Computed values

With r2SCAN meta-GGA, we obtain for MgZr2 (space group #166) a ρ_calc of 4.87 g/cc, an energy relative to competing phases of 57 meV per atom, a cohesion energy of 4.32 eV/atom and a DOS at EF of 0.45 per eV per atom.